K3Cd2PtO6 (space group C2/m) by r2SCAN → magnetic moment 0.08 Bohr magnetons per atom
Ba1 K2 Np1 Te4 (space group P2/m) by r2SCAN+rVV10 → magnetic moment 0.00 Bohr magnetons per atom
CsLaFe4P4 (space group P4/mmm) by r2SCAN → magnetic moment 0.00 Bohr magnetons per atom
Mn1 Zn4 Zr5 (space group P4/mmm) by r2SCAN → magnetic moment 0.00 Bohr magnetons per atom
Co1 Fe1 (space group Amm2) by r2SCAN → magnetic moment 2.35 Bohr magnetons per atom; vs lab value: Co1 Fe1 (CuZn type, Pm-3m): saturation moment per atom 2.35 μB (0 K, ordered state)
Co1 La2 O6 Rh1 (space group C2/m) by r2SCAN+U → magnetic moment 0.40 Bohr magnetons per atom
Bi5 Fe1 O15 Ti3 (space group Cm) by r2SCAN+U → magnetic moment 0.00 Bohr magnetons per atom
O6 Pu1 Sr2 Y1 (space group P2₁/c) by r2SCAN → magnetic moment 0.00 Bohr magnetons per atom
BaCuHgF6 (space group C2) by r2SCAN → magnetic moment 0.11 Bohr magnetons per atom
Ru2 Te2 Y5 (space group Cmcm) by r2SCAN+rVV10 → magnetic moment 0.00 Bohr magnetons per atom
Ba2 Cu1 F14 Mg1 Sb2 (space group P-1) by r2SCAN → magnetic moment 0.05 Bohr magnetons per atom
Gd1 O8 P2 Tl1 (space group I-4m2) by r2SCAN → magnetic moment 0.58 Bohr magnetons per atom
Ca2 Mg1 Np1 O6 (space group P2₁/c) by r2SCAN → magnetic moment 0.10 Bohr magnetons per atom
Cl2 Cu1 O6 Se2 Sr2 (space group P2₁/c) by r2SCAN+U → magnetic moment 0.00 Bohr magnetons per atom
Cu1 Rh5 Se8 (space group F-43m) by r2SCAN → magnetic moment 0.00 Bohr magnetons per atom
VRu4Ga3 (space group I4/mmm) by r2SCAN → magnetic moment 0.00 Bohr magnetons per atom
Fr3Mn2Cl7 (space group I4/mmm) by r2SCAN+U+rVV10 → magnetic moment 0.00 Bohr magnetons per atom
Fe1 O6 Ta1 Ti1 (space group P4₂nm) by r2SCAN+U → magnetic moment 0.00 Bohr magnetons per atom
Gd1 K1 O7 Ta2 (space group P4/mmm) by r2SCAN → magnetic moment 0.00 Bohr magnetons per atom
Fe1 Rh1 V6 (space group Cmmm) by r2SCAN → magnetic moment 0.10 Bohr magnetons per atom
Al1 Cr1 Li2 O4 (space group P2/m) by r2SCAN+U → magnetic moment 0.00 Bohr magnetons per atom
Mo3Co3N (space group Fd-3m) by r2SCAN → magnetic moment 0.86 Bohr magnetons per atom
K1 Li1 Pu1 S3 (space group Cmcm) by r2SCAN → magnetic moment 0.67 Bohr magnetons per atom
NaEu(C₂O₄)(SO₃)·3H₂O (space group P-1) by r2SCAN+rVV10 → magnetic moment 0.29 Bohr magnetons per atom
Pu2O2Se (space group P-3m1) by r2SCAN → magnetic moment 2.00 Bohr magnetons per atom
Fe2 In1 O6 Sn1 (space group P1) by r2SCAN+U → magnetic moment 0.10 Bohr magnetons per atom
Br8 Mn3 Na2 (space group R-3m) by r2SCAN+U+rVV10 → magnetic moment 0.00 Bohr magnetons per atom
Nb3 O24 P6 Zr1 (space group R3) by r2SCAN → magnetic moment 0.03 Bohr magnetons per atom
Ca2 O6 Pu1 Rb3 (space group C2/m) by r2SCAN → magnetic moment 0.00 Bohr magnetons per atom
Cr1 O6 Sb1 Sn1 (space group P4₂nm) by r2SCAN+U → magnetic moment 0.00 Bohr magnetons per atom
In5 Mg1 Sc4 (space group P4/mmm) by r2SCAN → magnetic moment 0.00 Bohr magnetons per atom
Br2 Cl6 Fe1 Na6 (space group Fm-3m) by r2SCAN+U+rVV10 → magnetic moment 0.00 Bohr magnetons per atom